Calculated properties

Ba2ZrS2Te2 (I4/mmm), neutral Te interstitial, 35-atom cell by r²SCAN0 -> calculated widest gap near the Fermi level 1.637 eV, calculated gap between filled and empty levels 1.637 eV
tetragonal Ni2ScGe2(1 0 0) surface (I4/mmm), 5.8 Å thick layer by BEEF-vdW -> density of states within about 0.2 eV of the Fermi level 0.743 states/eV per atom
tetragonal ZnSc2Mg (P4/mmm), neutral Sc-on-Zn antisite defect (ScZn), 32-atom simulation cell, with respect to the elemental phases by GAM (remark: doubtful: it includes the strain energy of another functional's geometry) -> formation energy 1.33 eV
JBW zeolite SiO2, F on the O site (FO) (site 2 of 4), substitution level 1/24 by RS-DDH (remark: doubtful: the cell's symmetry or starting geometry may have kept it from a lower structure) -> calculated widest gap near the Fermi level 5.542 eV, calculated gap between filled and empty levels 5.542 eV, largest spin moment on one atom 0.134 μB; vs lab value: undoped SiO2 (amorphous): band gap = 8.9 eV (approximate)
monoclinic As2S2Se (P21/c), freestanding sheet, 2L by DFT (LDA) -> electron affinity 4.20 eV
orthorhombic NbKO3 (Amm2) by DFT-r2SCAN -> lattice constant a 3.968 Å, lattice constant b 5.714 Å, lattice constant c 5.739 Å; vs lab value: a = 4.007 Å (perovskite, on the paper's own axes)
CuHg2GaTe4 (I-4), Zn substituting for Cu, 1 in 5 by DFT-r2SCAN -> lattice constant a 6.365 Å, lattice constant c 12.45 Å, mean distance from the doped site to its 4 nearest neighbours 2.658 Å, change in volume per atom 1.375 %
TaCoAl5 (P4/mmm), Ir substituting for Co, 1 in 4 by vdW-DF-cx -> density of states within about 0.4 eV of the Fermi level 0.476 states/eV per atom